Simulation summary

OH-terminated m-ZrO2(-111) (4.5 bridging OH nm⁻²), surface Zr atom (bonded to 6 O, and to N of the adsorbate; 1.6 Å below the adsorbate-free surface's top heavy atom) beside intact adsorbed N2H4, adsorbate coverage of 0.75 per nm² by r2SCAN+rVV10 → shortest Zr-O bond distance 2.05 Å, longest Zr–O bond length 2.32 Å, surface–adsorbate Zr–N bond length 2.41 Å